Calculated properties

r2SCAN on HSE06 geometries gives the Ga_Al-Vac_O associate in α-aluminium oxide (charge +1, spin 1/2, about C1 symmetry, nucleus: Ga with 5 O at 1.90 to 2.06 Å, part of the defect and with the most spin) (remark: this charge is never the stable one; the isotropic part lacks core polarization; in a test radical the isotropic part was over 25% off the all-electron value) an A_iso(⁶⁹Ga) of 1298 MHz and an anisotropic part (A∥ − a_iso)/2 of the ⁶⁹Ga hyperfine interaction of 56.8 MHz. r2SCAN on HSE06 geometries predicts that Cd on Si's site in 4H-SiC [P63mc] (4H polytype, charge -1, spin 1/2, on the hexagonal site of Si, about C1 symmetry, nucleus: C with 4 Si at 1.87 to 1.89 Å, 2.87 Å from the atom with the most spin, mean of 2 alike) has a spin density integrated over the atom's Voronoi cell of 0.034 electrons. PBEsol ΔSCF on r2SCAN+rVV10 geometries predicts that an N atom (in C8H19N2Si; bonded to C and Si, and to Si of the surface; N-C 1.53 Å, N-Si 1.84 Å, N-surface Si 1.77 Å) of reacted SiH2(NHtBu)2 (split into C8H19N2Si (on N and Si), H (on Si) and 2 × H (on N)) on β-Si3N4 (0001) surface without adsorbates (coverage = 0.67/nm2) (remark: not checked against measurements; the surface is metastable, as it has a lower form; other products may be lower) has a core-level N 1s binding-energy shift (relative to N bonded to H, C and Si in gaseous SiH2(NHtBu)2) of -0.19 eV. r2SCAN meta-GGA predicts that an O atom (bonded to 2 In and 2 Zn; 2.83 Å from the defect) at an O vacancy holding one H (charge +1; as H on metal; the missing O was bonded to 2 In and 1 Zn; nearest metals Zn at 1.8 Å, In at 2.0 Å, In at 2.3 Å, In at 3.2 Å and Zn at 3.5 Å) in amorphous ternary oxide containing indium and zinc in a mole ratio of 1 to 2 (remark: such values missed their lab check; a learned potential made the glass) has a ¹⁷O NMR quadrupolar coupling parameter C_Q of 3.30 MHz and a quadrupolar asymmetry parameter ηQ of 0.42. r2SCAN+rVV10 gives a free-standing (001) film of 10 cation layers cut from rutile (P42/mnm) TiO2 (2×2 cell, with 4 × (O replaced by 2 F) on each face per 84 Å² cell) (remark: not checked against measurements) a surface stress along the 9.17 Å cell edge (tensile positive) of -1.46 N/m, a diagonal component of the surface stress tensor perpendicular to the 9.17 Å lattice vector (tension taken as positive) of -0.99 N/m and an unsigned shear surface stress along the cell's 9.17 Å side of 0.07 N/m. r2SCAN+rVV10 on r2SCAN geometries predicts that an excess Mo atom in non-crystalline Y2O3 (q = +4 e, Fermi level in mid-gap, arithmetic mean over the global-minimum sites of the cells) (remark: not checked against measurements; a learned potential made the glass; the glass settled further in some cells) has an insertion energy relative to bulk Mo of 0.53 eV and an E_sol (ref. free Mo atom) of -5.46 eV. B2GP-PLYP-D3(BJ)//ωB97X-D3(BJ) gives the gas-phase ion-pair formation e⁻ + Ti(MeCp)H3 → TiH3⁺ (rearranged) + MeCp⁻ + e⁻ (remark: not checked against measurements) a thermodynamic threshold energy at 0 K of 9.52 eV. one-shot HSE06 on r2SCAN+rVV10 orbitals and geometries gives a freestanding (210)-oriented antipolar Pbca Hf0.5Zr0.5O2 thin film with a thickness of 8 cation layers (indexed using lattice parameters 10.0, 5.2 and 5.1 Å, alternating planes of hafnium and zirconium, uptake of 3 H2O per 73 Å² cell on each face) (remark: the same calculation in r2SCAN+rVV10 missed its lab check) a surface energy per unit area (mean of both faces, relative to the crystal and free H2O at 0 K) of 0.45 J/m^2 and a mean H2O uptake energy per molecule, relative to the adsorbate-free film (negative if downhill) of -1.724 eV. r2SCAN+rVV10//rev-vdW-DF2 predicts that the reaction HCOOH* → CHOH* + O* on Rh(211) precovered with 1.7 (MeCp) per nm² (1.78 nm² cell) (remark: not checked against measurements; the layer has a lower arrangement that the search missed; the slab's lower magnetic state isn't used) has a reaction energy with each species adsorbed separately of -0.28 eV. HSE06 hybrid DFT predicts that the Ta_Hf-Zr_Hf associate in hafnium dioxide (HfO2) [#29] (charge -1, spin 1, about C1 symmetry, nucleus: Zr with 7 O at 2.06 to 2.32 Å, part of the defect, 3.34 Å from the atom with the most spin) (remark: the electron may be partly the host's own) has a spin density integrated over the atom's Voronoi cell of 0.053 electrons, a s contribution to the site's PAW-sphere spin magnetisation of 0.004 electrons, a d-projected spin magnetization within the atom's PAW sphere of 0.039 electrons and a f component of the site's PAW-sphere spin magnetisation of 0.001 electrons. r2SCAN on HSE06 geometries predicts that the B_Si-Li_i associate in alpha-quartz silicon dioxide [#154] (charge -1, spin 1/2, about C1 symmetry, nucleus: O with 2 Si at 1.60 to 1.70 Å, 1.7 Å from the atom with the most spin) (remark: this charge is never the stable one; in a test radical the isotropic part was over 25% off the all-electron value) has an isotropic ¹⁷O HFCC of -133 MHz and an electron–nuclear dipolar coupling constant T for ¹⁷O (A∥ = A_iso + 2T) of -21.0 MHz. rev-vdW-DF2 predicts that the surface reaction CH3CC_ads → CH2CC_ads + H_ads on Ti5Si3(0001), Si/Ti termination (remark: not checked against measurements; the program warned about an electronic state) has a reaction energy with each species adsorbed separately of -0.21 eV.